Compound	Space group	System	Method	Remark	Result
monoclinic Ca2AgBiS4	P2/m, monoclinic	on the lattice of Ca2AgBiSe4	DFT-PBEsol	-	bulk modulus 37 GPa
orthorhombic PtNi2Cu3	Amm2, orthorhombic	+3.38% shear strain between [001] and [100]	EAM (force field)	-	energy relative to the unstrained cell 1.835 meV/atom; shear stress 1.485 GPa
rhombohedral BaLa2Ir	R-3m, rhombohedral	-1% biaxial strain in the (0001) plane	TM	-	computed band gap 0.00 eV
Mg3MoN3	Cmcm	-	PET-OMAD-S (machine-learned potential)	without LO-TO splitting	highest zone-center phonon 836 cm⁻¹
MoPt	Pmma	-1% uniaxial strain along [100]	MEAM (force field)	-	volume 14.7 Å³ per atom
tetragonal La2O2Te	I4/mmm, tetragonal	-	DFT-HSE06	-	computed band gap 2.86 eV
HgBr	I4/mmm	on the lattice of HgCl	rev-vdW-DF2	-	electron effective mass 0.25 electron masses
tetragonal LaPtGeN	P4/nmm, tetragonal	-	vdW-DF3-opt2	-	volume 17.5 Å³ per atom
cubic Y3SiC	Pm-3m, cubic	-	WC	-	density of states within about 0.2 eV of the Fermi level 0.429 states/eV per atom
MoIr	R-3m	-	DFT-r2SCAN	-	density of states within about 0.2 eV of the Fermi level 0.770 states/eV per atom; mean Fermi velocity 6.584 10⁵ m/s; energy relative to the Pmma structure 231.2 meV/atom
orthorhombic ordered Ta2.5Nb2.5Mn	Pmm2, orthorhombic	Pmm2 order with 52% unlike pairs	DFT-r2SCAN	-	formation energy 0.06 eV per atom
cubic CuCr5Se8	F-43m, cubic	+2.4% biaxial strain in the (001) plane	LAK	-	density of states within about 0.4 eV of the Fermi level 0.253 states/eV per atom; spin polarisation near the Fermi level 80.26 %; largest spin moment on one atom 3.540 μB